Computed values

At the M05-2X level, Li2EuGeS4 (I-42m) (+0.75% biaxial strain in the (100) plane) shows a maximum local spin moment of 6.871 μ_B. At the HSE06 level, CuGe<sub>2</sub>O<sub>5</sub> (No. 2) (keeping the CdGe<sub>2</sub>O<sub>5</sub> lattice) shows a maximum local spin moment of 0.779 μ_B. At the LDA level, AgMnInTe<sub>3</sub> (No. 8) (UUD spin structure) shows a maximum local spin moment of 4.029 μ_B and an energy relative to the solution from a ferromagnetic initial guess of -67.23 meV per Mn atom. At the HSE06 level, Pb<sub>3</sub>Fe<sub>2</sub>O<sub>4</sub>Cl<sub>2</sub> (No. 139) shows a maximum local spin moment of 3.793 μ_B. According to N12-SX, C<sub>14</sub>H<sub>24</sub>N<sub>2</sub>NiO<sub>15</sub>P<sub>4</sub> (No. 15) has a maximum local spin moment of 1.701 μ_B. At the PBEsol level, double perovskite La<sub>2</sub>FeCoO<sub>6</sub> (No. 148) shows a maximum local spin moment of 3.533 μ_B and a median energy of optical transitions of 1.180 eV. At the r2SCAN level, TiV3O8 (Pm) (+2.4% shear strain between [100] and [010]) shows a maximum local spin moment of 1.082 μ_B, an E<sub>strained</sub> − E<sub>unstrained</sub> of 0.684 meV/atom and a shear component of the stress tensor of 0.525 GPa. At the HSE12s level, LaCrCl<sub>2</sub>F<sub>4</sub> (No. 139) (under biaxial strain of +2% in the (001) plane) shows a maximum local spin moment of 2.904 μ_B. According to LDA, VPt<sub>2</sub>S<sub>3</sub>Se<sub>3</sub> (No. 8) has a maximum local spin moment of 0.979 μ_B. According to r2SCAN, RbMnGeO<sub>4</sub> (No. 33) has a maximum local spin moment of 3.720 μ_B. At the r2SCAN level, SrMnSn (No. 129) (P = 0.5 GPa) shows a maximum local spin moment of 4.133 μ_B. At the PBEsol level, FePb2SeTe2 (C2/m) shows a maximum local spin moment of 2.923 μ_B. According to PBEsol+U, LaMnSbO<sub>6</sub> (No. 149) (under biaxial strain of +2% in the (0001) plane) has a maximum local spin moment of 3.081 μ_B. At the LDA level, chromium sulfide chloride (No. 156) (P = 2 GPa) shows a maximum local spin moment of 2.672 μ_B, a magnetocrystalline anisotropy K per atom (K > 0 for an easy axis) of 0.022 meV/atom, a magneto-crystalline anisotropy energy (MAE) per volume (positive values favour an easy axis) of 0.209 MJ/m³ and an orbital moment m<sub>orb</sub> of the most strongly magnetic element of -0.020 μ_B. At the HSE06+D3(BJ) level, VHfSe<sub>3</sub>Te (No. 6) shows a maximum local spin moment of 1.784 μ_B. According to HSE06, CsNpCuS3 (Cmcm) (+2% uniaxial strain along [010]) has a maximum local spin moment of 2.897 μ_B. According to OFR2, Ca2MnO3 (Immm) (+3.6% uniaxial strain along [010], other dimensions held) has a maximum local spin moment of 4.434 μ_B. At the rev-vdW-DF2 level, SrMnCl4 (P2/m) (spins 120° spiral) shows a maximum local spin moment of 4.444 μ_B and an energy relative to the solution from a ferromagnetic initial guess of -1.071 meV per Mn atom. According to r2SCAN, Ba<sub>3</sub>Tb<sub>2</sub>O<sub>5</sub>Cl<sub>2</sub> (No. 139) has a maximum local spin moment of 5.828 μ_B. At the optB88-vdW level, CrPt<sub>2</sub>In (No. 123) (under biaxial strain of +2.4% in the (001) plane) shows a maximum local spin moment of 3.586 μ_B. At the B3PW91 level, SrCu<sub>3</sub>Ge<sub>4</sub>O<sub>12</sub> (No. 204) (keeping the SrCu<sub>3</sub>Sn<sub>4</sub>O<sub>12</sub> lattice) shows a maximum local spin moment of 0.704 μ_B. According to PBEsol, Co<sub>2</sub>Pt (No. 12) (all spins aligned parallel) has a maximum local spin moment of 1.774 μ_B, a N(E) within ~0.4 eV of E<sub>F</sub> of 0.999 states/eV per atom and a spin polarization P close to the Fermi level of -56.17 %. According to r2SCAN, KYCoCl<sub>6</sub> (No. 149) has a maximum local spin moment of 2.616 μ_B. Experimentally, Ba2FeF6 (I4/mmm) has an ordered moment of 3.46 μB (for Fe, 4.2 K). At the HSE06 level, Ba2FeF6 (I4/mmm) (spins ferromagnetic) shows a maximum local spin moment of 3.719 μ_B.